Computed values

t-Hf0.5Zr0.5O2:Gd (P42/nmc) with 6.25% Gd on the cation sublattice and 1.56% charge-compensating V_O on the O sublattice, in-plane cell vectors of the polar phase's (001) plane scaled by +3% biaxial strain, own orientation of lowest energy, one special quasi-random Hf15Zr15Gd2O63 cell by HSE06 on r2SCAN+rVV10 geometries (remark: not checked against measurements; the tetragonal cell is distorted, and is tetragonal only on average; 4f levels left out) → highest occupied level relative to that of the polar Pca2_1 film, aligned at the anions -0.03 eV, ΔE_C relative to the polar Pca21 film (aligned at the anions) 0.60 eV
polar orthorhombic (Pca21) Hf0.5Zr0.5O2 with La on 6.25% of the cation sites and compensating vacancies on 1.56% of the O sites, clamped to the polar phase's (001) plane at +2% biaxial strain, in its own lowest orientation, one quasi-random Hf15Zr15La2O63 cell by HSE06 on r2SCAN+rVV10 geometries (remark: not checked against measurements) → highest occupied level relative to that of the polar Pca2_1 film, aligned at the anions -0.01 eV, ΔE_C relative to the polar Pca21 film (aligned at the anions) 0.09 eV
polar orthorhombic (Pca21) Hf0.5Zr0.5O2 with Ca on 3.12% of the cation sites and compensating vacancies on 1.56% of the O sites, clamped to the polar phase's (111) plane at -2% biaxial strain, in its own lowest orientation, one quasi-random Zr16Hf15CaO63 cell by HSE06 on r2SCAN+rVV10 geometries (remark: not checked against measurements) → highest occupied level relative to that of the polar Pca2_1 film, aligned at the anions 0.00 eV, ΔE_C relative to the polar Pca21 film (aligned at the anions) 0.00 eV
P21/c monoclinic phase of HfO2 with Ba dopants at 3.12% of cation sites and charge-neutralizing O vacancies at 1.56% of sites, in-plane cell vectors of the polar phase's (001) plane scaled by 0% biaxial strain, own orientation of lowest energy, one special quasi-random Hf31BaO63 cell by HSE06 on r2SCAN+rVV10 geometries (remark: not checked against measurements) → highest occupied level relative to that of the polar Pca2_1 film, aligned at the anions -0.02 eV, ΔE_C relative to the polar Pca21 film (aligned at the anions) 0.10 eV
polar orthorhombic Hf0.5Zr0.5O2 (space group 29) with cation-site Y at 6.25% and compensating O vacancies on 1.56% of the O sublattice, in-plane cell vectors of the polar phase's (001) plane scaled by +3% biaxial strain, own orientation of lowest energy, one special quasi-random Hf15Zr15Y2O63 cell by HSE06 on r2SCAN+rVV10 geometries (remark: not checked against measurements) → highest occupied level relative to that of the polar Pca2_1 film, aligned at the anions -0.02 eV, ΔE_C relative to the polar Pca21 film (aligned at the anions) 0.06 eV
antipolar orthorhombic (Pbca) ZrO2 with Ca on 3.12% of the cation sites and compensating vacancies on 1.56% of the O sites, clamped to the polar phase's (001) plane at -1% biaxial strain, in its own lowest orientation, one quasi-random Zr31CaO63 cell by HSE06 on r2SCAN+rVV10 geometries (remark: not checked against measurements) → highest occupied level relative to that of the polar Pca2_1 film, aligned at the anions -0.11 eV, ΔE_C relative to the polar Pca21 film (aligned at the anions) 0.05 eV
tetragonal (P42/nmc) ZrO2 with Gd on 6.25% of the cation sites and compensating vacancies on 1.56% of the O sites, clamped to the polar phase's (001) plane at +3% biaxial strain, in its own lowest orientation, one quasi-random Zr30Gd2O63 cell by HSE06 on r2SCAN+rVV10 geometries (remark: not checked against measurements; the tetragonal cell is distorted, and is tetragonal only on average; 4f levels left out) → highest occupied level relative to that of the polar Pca2_1 film, aligned at the anions -0.10 eV, ΔE_C relative to the polar Pca21 film (aligned at the anions) 0.60 eV
P21/c monoclinic phase of ZrO2 with Ba dopants at 3.12% of cation sites and charge-neutralizing O vacancies at 1.56% of sites, in-plane cell vectors of the polar phase's (001) plane scaled by -3% biaxial strain, own orientation of lowest energy, one special quasi-random Zr31BaO63 cell by HSE06 on r2SCAN+rVV10 geometries (remark: not checked against measurements) → highest occupied level relative to that of the polar Pca2_1 film, aligned at the anions -0.11 eV, ΔE_C relative to the polar Pca21 film (aligned at the anions) -0.15 eV
monoclinic Hf0.5Zr0.5O2, space group P21/c, with Ce substituted on 6.25% of the cation sublattice, in-plane cell vectors of the polar phase's (001) plane scaled by -1% biaxial strain, own orientation of lowest energy, one special quasi-random Hf15Zr15Ce2O64 cell by HSE06 on r2SCAN+rVV10 geometries (remark: not checked against measurements) → highest occupied level relative to that of the polar Pca2_1 film, aligned at the anions -0.09 eV, ΔE_C relative to the polar Pca21 film (aligned at the anions) 0.09 eV
polar orthorhombic ZrO2 (space group 29) with cation-site Sc at 6.25% and compensating O vacancies on 1.56% of the O sublattice, in-plane cell vectors of the polar phase's (111) plane scaled by +2% biaxial strain, own orientation of lowest energy, one special quasi-random Zr30Sc2O63 cell by HSE06 on r2SCAN+rVV10 geometries (remark: not checked against measurements) → highest occupied level relative to that of the polar Pca2_1 film, aligned at the anions 0.00 eV, ΔE_C relative to the polar Pca21 film (aligned at the anions) 0.00 eV
t-HfO2:Al (P42/nmc) with 6.25% Al on the cation sublattice and 1.56% charge-compensating V_O on the O sublattice, in-plane cell vectors of the polar phase's (111) plane scaled by -1% biaxial strain, own orientation of lowest energy, one special quasi-random Hf30Al2O63 cell by HSE06 on r2SCAN+rVV10 geometries (remark: not checked against measurements; the tetragonal cell is distorted, and is tetragonal only on average) → highest occupied level relative to that of the polar Pca2_1 film, aligned at the anions -0.06 eV, ΔE_C relative to the polar Pca21 film (aligned at the anions) 0.29 eV
polar orthorhombic Hf0.5Zr0.5O2 (space group 29) with cation-site Ga at 6.25% and compensating O vacancies on 1.56% of the O sublattice, in-plane cell vectors of the polar phase's (111) plane scaled by 0% biaxial strain, own orientation of lowest energy, one special quasi-random Hf15Zr15Ga2O63 cell by HSE06 on r2SCAN+rVV10 geometries (remark: not checked against measurements) → highest occupied level relative to that of the polar Pca2_1 film, aligned at the anions 0.00 eV, ΔE_C relative to the polar Pca21 film (aligned at the anions) 0.00 eV